First-principles data

We ran GGA-PBEsol on GaSiSn<sub>2</sub>Bi<sub>2</sub> (space group Pm) and found that its density is 8.514 g/cc, its mean nearest-neighbor separation is 2.994 angstrom, its average distance between Ga and its 12 nearest neighbours is 3.196 angstrom and its average distance between Si and its 12 nearest neighbours is 3.196 angstrom.